DFT results

r2SCAN run on Cr3Ru2Ge2 (P4/mmm) finished: incompressibility = 142 GPa